Calculated properties

r²SCAN run on Nb3VPt4Si4 (Pm) finished: magnetic moment per atom = 0.16 μB/atom
mBJ run on cubic CuCr4AlSe8 (F-43m, #216), +2% uniaxial strain along [110] finished: magnetic moment per atom = 0.86 μB/atom
PBEsol run on InFeIr2 (P4/mmm), P4/mmm order with 33% unlike pairs finished: magnetic moment per atom = 0.75 μB/atom
vdW-DF-C09 run on Sr2FeIr4Ge3 (P-4m2) finished: magnetic moment per atom = 0.32 μB/atom